Computed values

According to hybrid DFT (HSE06), interstitial H near the interface of Al2O3 on cation-terminated In0.5Ga0.5As(001) (5.1 Å into the amorphous Al2O3 from interface 1, the upper cation-terminated (001) face of In0.5Ga0.5As against Al2O3, bonded to 1 O at charge +1, bonded to 2 Al at charge -1) (remark: one site in one model) has a net spin moment (charge state -1) of 0.00 μB, a length of the H atom's shortest bond, to Al (charge state -1) of 1.686 Å and an intrinsic atomic orbital (IAO) charge of the H atom (charge state -1) of -0.26 e. According to hybrid DFT (HSE06), interstitial O near the Al2SiO5/GaN(0001) interface (0.0 Å into the amorphous Al2SiO5 from interface 2, the N face, (000-1), of GaN against Al2SiO5, bonded to 1 Al + 3 Ga at charge +2, bonded to 1 Ga + 2 Si at charge -2) (remark: one site in one model; the defect moves or rebonds away from this site; its depth differs with its charge) has a net spin moment (charge state +2) of 0.00 μB, a length of the O atom's shortest bond, to Ga (charge state +2) of 1.943 Å and an intrinsic atomic orbital (IAO) charge of the O atom (charge state +2) of -0.72 e. According to hybrid DFT (HSE06), In_i point defect near the interface of a-HfO2 on a-InGaZn4O7 (0.4 Å into the amorphous HfO2 from interface 1, bonded to 4 O at charge +3, bonded to 3 O at charge +1) (remark: one site in one model; its depth differs with its charge) has a net spin moment (charge state +3) of 0.00 μB, a length of the In atom's shortest bond, to O (charge state +3) of 1.996 Å and an intrinsic atomic orbital (IAO) charge of the In atom (charge state +3) of 1.16 e. At the hybrid DFT (HSE06) level, the O interstitial near the SiO2/4H-SiC(11-20) interface (1.7 Å into the 4H-SiC from interface 2, bonded to 3 Si at charge +2, bonded to 1 C + 1 Si at charge -2) (remark: one site in one model; the defect moves or rebonds away from this site) shows a net spin moment (charge state +2) of 0.00 μB, a length of the O atom's shortest bond, to Si (charge state +2) of 1.832 Å and an intrinsic atomic orbital (IAO) charge of the O atom (charge state +2) of -0.78 e.